According to rVV10, monoclinic IrI₃ (space group C2/m, no. 12) has a cell volume per atom of 33.5 Å³ per atom.
According to PBEsol, Li substituting for Cu (4-fold site) in Ba2MgCu3Sb4 (space group C222) (1 in 9) has a ΔE_sub of -1.16 eV.